{"formula": "gas-phase dissociative ionization e⁻ + GeMe(OH)3 → GeMe(OH)2 + OH⁺ + 2 e⁻", "xc": "CCSD(T)//ωB97X-D3(BJ)", "remark": "not checked against measurements", "thermochemical threshold at 0 K [eV]": 17.60}
{"formula": "F⁺ + Sc + 2e⁻ channel in the electron ionization of gas-phase ScF", "xc": "r2SCAN-D4//ωB97X-D3(BJ)", "remark": "not checked against measurements", "thermochemical threshold at 0 K [eV]": 24.06}
{"formula": "dipolar dissociation (DD) channel e⁻ + Mo(OAc)3 → [OAc]⁻ + [Mo(OAc)2]⁺ + e⁻ (gas phase)", "xc": "ωB97M-V//ωB97X-D3(BJ)", "remark": "not checked against measurements", "thermochemical threshold at 0 K [eV]": 8.34}
{"formula": "electron-impact ion-pair formation from gas-phase WOF4(AsH3) giving WOF3(AsH3)⁺ and F⁻", "xc": "PBE0-D3(BJ)//ωB97X-D3(BJ)", "remark": "not checked against measurements", "thermochemical threshold at 0 K [eV]": 9.27}
{"formula": "gas-phase dissociative electron attachment e⁻ + Ta(OEt)4 → Ta(OEt)3 + OEt⁻", "xc": "ωB97M-V//ωB97X-D3(BJ)", "remark": "not checked against measurements", "thermochemical threshold at 0 K [eV]": 2.17}
{"formula": "gas-phase electron-impact dissociative ionization Zr(NH2)2 + e⁻ → NH2⁺ + Zr(NH2) + 2e⁻", "xc": "B2GP-PLYP-D3(BJ)//ωB97X-D3(BJ)", "remark": "not checked against measurements; a ground state's spin is unsure; spin-contaminated", "thermochemical threshold at 0 K [eV]": 15.35}
{"formula": "IrCl3⁻ + O dissociation channel of electron attachment to an isolated IrOCl3 molecule", "xc": "ωB97M-V//ωB97X-D3(BJ)", "remark": "not checked against measurements; unsure, as CCSD(T) disagrees; a ground state's spin is unsure", "thermochemical threshold at 0 K [eV]": 0.10}
{"formula": "the gas-phase dissociative electron attachment e⁻ + CFClBr2 → CFBr2 + Cl⁻", "xc": "PBE0-D3(BJ)//ωB97X-D3(BJ)", "remark": "not checked against measurements", "thermochemical threshold at 0 K [eV]": -0.43}
{"formula": "the gas-phase dissociative ionization e⁻ + Mo(NtBu)H2 → MoH2⁺ (rearranged) + NtBu + 2 e⁻", "xc": "ωB97M-V//ωB97X-D3(BJ)", "remark": "not checked against measurements; unsure, as CCSD(T) disagrees", "thermochemical threshold at 0 K [eV]": 11.38}
{"formula": "gas-phase dissociative ionization e⁻ + GaMeI2 → GaMeI⁺ + I + 2 e⁻", "xc": "B2GP-PLYP-D3(BJ)//ωB97X-D3(BJ)", "remark": "not checked against measurements", "thermochemical threshold at 0 K [eV]": 9.76}
{"formula": "gas-phase electron-impact dissociative ionization SiCl(NH3) + e⁻ → NH3⁺ + SiCl + 2e⁻", "xc": "B2GP-PLYP-D3(BJ)//ωB97X-D3(BJ)", "remark": "not checked against measurements", "thermochemical threshold at 0 K [eV]": 10.89}
{"formula": "gas-phase ion-pair formation e⁻ + SiBr(OMe)3 → Si(OMe)3⁺ + Br⁻ + e⁻", "xc": "r2SCAN-D4//ωB97X-D3(BJ)", "remark": "not checked against measurements", "thermochemical threshold at 0 K [eV]": 7.21}
{"formula": "the gas-phase dissociative electron attachment e⁻ + CF3CH=CHF → CHFCHCF2 + F⁻", "case": "parent molecule: (E)-1,3,3,3-tetrafluoropropene", "xc": "B2GP-PLYP-D3(BJ)//ωB97X-D3(BJ)", "remark": "not checked against measurements", "thermochemical threshold at 0 K [eV]": 1.57}
{"formula": "the gas-phase dissociative ionization e⁻ + FeOF → FeF + O⁺ + 2 e⁻", "xc": "CCSD(T)//ωB97X-D3(BJ)", "remark": "not checked against measurements; a large triples correction; a ground state's spin is unsure", "thermochemical threshold at 0 K [eV]": 18.12}
{"formula": "dissociative electron attachment to gas-phase GaO producing Ga⁻ and O", "xc": "r2SCAN-D4//ωB97X-D3(BJ)", "remark": "not checked against measurements; an atom's spin-orbit lowering may be too small", "thermochemical threshold at 0 K [eV]": 3.94}
{"formula": "fragmentation of an isolated ZrCl3(NSi2H6) molecule into ZrCl3⁻ and NSi2H6 upon electron attachment", "xc": "PBE0-D3(BJ)//ωB97X-D3(BJ)", "remark": "not checked against measurements; a ground state's spin is unsure", "thermochemical threshold at 0 K [eV]": 3.25}